With r2SCAN with the gap of HSE06, with independent particles, we obtain for NaY2RuIrH12 in R3m an Im(ñ) of the film at 193 nm of 0.99 and a film refractive index at 193 nm of 3.11.